Simulation summary

| compound | space group | case | theory | remark | result |
|---|---|---|---|---|---|
| ordered In$_{0.5}$Al$_{0.5}$Se$_{0.5}$Te$_{0.5}$ | P3m1 | - | LDA | - | calculated direct gap E$_g$,dir 0.401 eV |
| CuBiOTe | P4/nmm | - | WC | doubtful | electronic DOS in a window of about ±0.2 eV centered on the Fermi energy 0.103 states/eV per atom |
| stishovite (SiO$_2$) | - | strained +3.6% in shear between [001] and [100] | non-SCC DFTB (tight binding) | - | total energy per atom referenced to zero strain 8.519 meV atom⁻¹; shear stress σ$_s$ 10.12 GPa |
| ordered Hf$_{0.5}$Zr$_{0.5}$O$_2$ | Cmmm | - | PBEsol | - | ΔE (vs. I41/a phase) 30.46 meV atom⁻¹ |